Sc₅Co₄In (P4/mmm)
functional: GGA-PBEsol
bulk elastic modulus: 109 GPa

Mg₃Cd₃SSe₅ (P3m1)
functional: PET-OMat-S (machine-learned potential)
bulk elastic modulus: 46 GPa

YRh2GaPb (P4/nmm)
functional: GGA-PBEsol
bulk elastic modulus: 119 GPa

BaHgSi (P6₃/mmc)
functional: GGA-PBEsol
bulk elastic modulus: 49 GPa

VRe7 (P4/mmm)
functional: PET-OMat-S (machine-learned potential)
bulk elastic modulus: 322 GPa

Ag₃Cu₅ (Cm)
functional: EAM (force field)
bulk elastic modulus: 113 GPa

ZrNiGa (P6₃/mmc)
functional: PET-OMat-S (machine-learned potential)
bulk elastic modulus: 125 GPa

La₃AuO₆ (P2/m)
functional: GGA-PBEsol
bulk elastic modulus: 124 GPa

ordered Hg₀.₅Zn₀.₅S (P6₃mc), lattice fixed to that of HgZnSe₂
functional: Stillinger-Weber (force field)
bulk elastic modulus: 54 GPa

ZnBr₂ (P3̄m1)
functional: BEEF-vdW
bulk elastic modulus: 18 GPa

MgRuGa (Amm2)
functional: GGA-PBEsol
bulk elastic modulus: 134 GPa

Li₂Ti₃NbO₈ (P4₃32)
functional: PET-OMat-S (machine-learned potential)
bulk elastic modulus: 115 GPa

LaCu₂Ga₂ (P4/nmm)
functional: PET-OMat-S (machine-learned potential)
bulk elastic modulus: 82 GPa

BeHg₃STe₃ (R3m)
functional: SevenNet-0 (machine-learned potential)
bulk elastic modulus: 41 GPa

Ba₄Ni (Fdd2)
functional: PET-OMat-S (machine-learned potential)
bulk elastic modulus: 10 GPa

Be2Si2P3As (C2)
functional: PET-OMAD-S (machine-learned potential)
bulk elastic modulus: 89 GPa